compound & symmetry & method & formation energy [eV/atom] \\
\hline
tetragonal SrCaS6 & P-4 & optB88-vdW & -1.22 \\
tetragonal Ga4NSbPAs & I-4 & r²SCAN & -0.27 \\